- HgCd3S3Te [P1, No. 1]: DFT-PBEsol volume per atom 27.1 A^3/atom